Computed values

r2SCAN meta-GGA predicts that MgTeO4 [Cmmm, no. 65] (at 300 K) has a phonon thermal conductivity of 30 W/m·K, an isotopically pure κ_ph of 31 W/m·K, a phonon thermal conductivity κ_ph in grains of size 100 nm of 16 W/m·K, a thermal diffusivity due to phonons of 11 mm²/s, a ρc_v of 2.66 MJ/(m³ K) and a specific-heat-weighted anharmonic phonon linewidth in percent of frequency of 1.0. r2SCAN meta-GGA gives MgTiNi2Bi2 intermetallic [I-42d, no. 122] (at 600 K) a phonon thermal conductivity of 3.2 W/m·K, an isotopically pure κ_ph of 3.3 W/m·K, a phonon thermal conductivity κ_ph in grains of size 100 nm of 2.4 W/m·K, a thermal diffusivity due to phonons of 1.5 mm²/s, a ρc_v of 2.15 MJ/(m³ K) and a specific-heat-weighted anharmonic phonon linewidth in percent of frequency of 1.7. r2SCAN+rVV10 predicts that 3R graphite (carbon) (at 600 K) (remark: Its ground state's k-mesh showed a gap that its calculated bands lack, so these runs had an insulator's smearing and k-points, and their numbers may be far off; metallic, and in good metals electrons carry most of the heat; the lattice part leaves out scattering by electrons, so may be too high) has a phonon thermal conductivity of 370 W/m·K, an isotopically pure κ_ph of 380 W/m·K, a phonon thermal conductivity κ_ph in grains of size 100 nm of 210 W/m·K, a thermal diffusivity due to phonons of 120 mm²/s, a ρc_v of 3.12 MJ/(m³ K) and a specific-heat-weighted anharmonic phonon linewidth in percent of frequency of 0.44. r2SCAN meta-GGA predicts that Gd2Ge2O7 [P41212] (at 600 K) has a lattice contribution to the thermal conductivity parallel to a of 1.8 W/m·K, a κ_L,b of 1.8 W/m·K and a lattice part of the thermal conductivity along c of 2.1 W/m·K. r2SCAN+rVV10 predicts that Ga2AlAsTe3 [Cm] (at 600 K) has a phonon thermal conductivity of 2.7 W/m·K, an isotopically pure κ_ph of 2.7 W/m·K, a phonon thermal conductivity κ_ph in grains of size 100 nm of 2.0 W/m·K, a thermal diffusivity due to phonons of 1.9 mm²/s, a ρc_v of 1.44 MJ/(m³ K) and a specific-heat-weighted anharmonic phonon linewidth in percent of frequency of 2.0. r2SCAN meta-GGA gives Mg2MnCr3S8 [R-3m] (at 300 K) (remark: metallic, and in good metals electrons carry most of the heat; the lattice part leaves out scattering by electrons, so may be too high) a lattice contribution to the thermal conductivity parallel to a of 9.7 W/m·K, a κ_L,b of 9.7 W/m·K and a lattice part of the thermal conductivity along c of 7.0 W/m·K. r2SCAN meta-GGA gives rubidium thulium oxide (RbTmO2) [R-3m, no. 166] (at 600 K) a lattice contribution to the thermal conductivity parallel to a of 4.9 W/m·K, a κ_L,b of 4.9 W/m·K and a lattice part of the thermal conductivity along c of 2.4 W/m·K. r2SCAN meta-GGA predicts that zinc gallium sulfide (ZnGa2S4) [P-42m, no. 111] (at 300 K) has a phonon thermal conductivity of 16 W/m·K, an isotopically pure κ_ph of 17 W/m·K, a phonon thermal conductivity κ_ph in grains of size 100 nm of 7.2 W/m·K, a thermal diffusivity due to phonons of 8.9 mm²/s, a ρc_v of 1.78 MJ/(m³ K) and a specific-heat-weighted anharmonic phonon linewidth in percent of frequency of 0.70.